formula & symmetry & system & theory & remark & result \\
\hline
AlAs & F-43m & perfect screw dislocation, Burgers vector 1/2⟨110⟩, line along ⟨110⟩, lowest core structure found, dipole array with cores 19 Å apart & r2SCAN & the same calculation in HSE06 missed its lab check & topmost filled level over both cores, measured from the top of the bulk valence band, at a bulk gap of 1.81 eV 0.62 eV; lowest unoccupied level relative to the bulk VBM (over both cores, bulk band gap 1.81 eV) 1.52 eV \\
Mo(110) (clean surface) & - & C atom (in C6H18N3Ti; bonded to 3 H and N; C-N 1.44 Å) of the adsorbed product of the step Ti(NMe2)4 → Ti(NMe2)3* + NMe2*, adsorbed at an areal density of 0.89/nm² & PBEsol ΔSCF on r2SCAN+rVV10 geometries & not checked against measurements; the product may have lower forms; the hole is probably overscreened in this small cell & core-level C 1s binding-energy shift (relative to C bonded to 3 H and N in gaseous Ti(NMe2)4, a mean over 8 such atoms, after adding the adsorbate-free surface's work function) -0.48 eV \\